Calculated properties

beta-Si3N4, (Hf_Si–Mg_Si) defect complex, total spin moment of 1 μB in the -1 charge state and 0 μB in the -2 charge state | r2SCAN meta-GGA (remark: such values missed their lab check) | effective vibrational energy ħΩ of the charge -1 state along the -1/-2 configuration coordinate 43 meV | Franck–Condon energy EFC in final charge state -2, from the ground-state geometry of initial charge state -1 0.75 eV | Huang–Rhys factor S for relaxation in charge state -2 from the geometry of charge state -1 13 | effective vibrational energy ħΩ of the charge -2 state along the -1/-2 configuration coordinate 50 meV | emission FWHM at 0 K for electron capture in charge state -1 0.55 eV
zinc blende Si0.5Ge0.5, (H_i–O_i) defect complex, atomically ordered alloy, net magnetization 1 μB/cell (q = 0), 0 μB/cell (q = -1) | DD-r2SCAN (remark: one charge is never the lowest (negative U); such values missed their lab check) | effective vibrational energy ħΩ of the charge 0 state along the 0/-1 configuration coordinate 16 meV | Franck–Condon energy EFC in final charge state -1, from the ground-state geometry of initial charge state 0 0.48 eV | Huang–Rhys factor S for relaxation in charge state -1 from the geometry of charge state 0 20 | effective vibrational energy ħΩ of the charge -1 state along the 0/-1 configuration coordinate 24 meV
periclase (MgO), N_O defect, total spin moment of 1 μB in the +2 charge state and 2 μB in the +1 charge state | DD-r2SCAN (remark: one charge is never the lowest (negative U); one vibration describes it poorly; such values missed their lab check) | effective vibrational energy ħΩ of the charge +2 state along the +2/+1 configuration coordinate 113 meV | Huang–Rhys factor S for relaxation in charge state +1 from the geometry of charge state +2 130 | effective vibrational energy ħΩ of the charge +1 state along the +2/+1 configuration coordinate 45 meV | emission FWHM at 0 K for electron capture in charge state +2 0.79 eV
InGaZnO4 in P2/m, Mg on Zn's site next to interstitial F, with its cations ordered, net spin 1 μB at charge 0 and 0 μB at charge -1 | HSE06 hybrid DFT (remark: the same atoms are lower as another defect; such values missed their lab check) | effective vibrational energy ħΩ of the charge 0 state along the 0/-1 configuration coordinate 19 meV | Franck–Condon energy EFC in final charge state -1, from the ground-state geometry of initial charge state 0 1.86 eV | Huang–Rhys factor S for relaxation in charge state -1 from the geometry of charge state 0 53 | effective vibrational energy ħΩ of the charge -1 state along the 0/-1 configuration coordinate 32 meV
monoclinic HfO2 in P21/c, Ca on Hf's site next to a vacancy of O, on the O site with 3 Hf neighbours at a mean 2.08 Å, net spin 0 μB at charge +2 and 1 μB at charge +1, in a metastable form at charge +1 | r2SCAN meta-GGA (remark: one charge is never the lowest (negative U); one vibration describes it poorly; such values missed their lab check) | effective vibrational energy ħΩ of the charge +2 state along the +2/+1 configuration coordinate 64 meV | Huang–Rhys factor S for relaxation in charge state +1 from the geometry of charge state +2 85 | effective vibrational energy ħΩ of the charge +1 state along the +2/+1 configuration coordinate 42 meV
monoclinic ZrO2 in No. 14, Y_Zr defect, spin magnetic moments of 2 and 1 μB in charge states +1 and 0, respectively, metastable in charge state +1 | HISS (remark: the same atoms are lower as another defect; such values missed their lab check) | effective vibrational energy ħΩ of the charge +1 state along the +1/0 configuration coordinate 35 meV | Franck–Condon energy EFC in final charge state 0, from the ground-state geometry of initial charge state +1 1.43 eV | Huang–Rhys factor S for relaxation in charge state 0 from the geometry of charge state +1 34 | effective vibrational energy ħΩ of the charge 0 state along the +1/0 configuration coordinate 38 meV | emission FWHM at 0 K for electron capture in charge state +1 0.60 eV